With DFT-r2SCAN, we obtain for NiRhAu2 [P4mm] a Ni-3d N(EF) per eV per Ni atom of 0.78, a Rh-4d N(EF) per eV per Rh atom of 0.95 and an Au-5d N(EF) per eV per Au atom of 0.13.

Calculations on Ca6Au5In [Cmmm] with DFT-r2SCAN yield a Ca-3d N(EF) per eV per Ca atom of 0.55, an Au-5d N(EF) per eV per Au atom of 0.055, an In-5s N(EF) per eV per In atom of 0.024 and an In-5p N(EF) per eV per In atom of 1.11.

With DFT-r2SCAN, we obtain for MnPt9Zn2 [P4/mmm] a Mn-3d N(EF) per eV per Mn atom of 0.27, a Pt-5d N(EF) per eV per Pt atom of 0.82 and a Zn-3d N(EF) per eV per Zn atom of 0.013.

With DFT-r2SCAN, we obtain for RhPd3Pt2 [P4/mmm] a Rh-4d N(EF) per eV per Rh atom of 1.45, a Pd-4d N(EF) per eV per Pd atom of 1.21 and a Pt-5d N(EF) per eV per Pt atom of 1.46.

With DFT-r2SCAN, we obtain for NiPt12Cu3 [P4/mmm] a Ni-3d N(EF) per eV per Ni atom of 1.29, a Pt-5d N(EF) per eV per Pt atom of 0.80 and a Cu-3d N(EF) per eV per Cu atom of 0.23.

With r2SCAN+rVV10, we obtain for Ba3Ir [P63/mcm] a Ba-5d N(EF) per eV per Ba atom of 0.62 and an Ir-5d N(EF) per eV per Ir atom of 0.15.

Calculations on CaNi12 [I4/mmm] with DFT-r2SCAN yield a Ca-3d N(EF) per eV per Ca atom of 0.12 and a Ni-3d N(EF) per eV per Ni atom of 1.20.

Calculations on NiPt2Te4 [C2/m] with DFT-r2SCAN yield a Ni-3d N(EF) per eV per Ni atom of 0.57, a Pt-5d N(EF) per eV per Pt atom of 0.32, a Te-5s N(EF) per eV per Te atom of 0.040 and a Te-5p N(EF) per eV per Te atom of 0.40.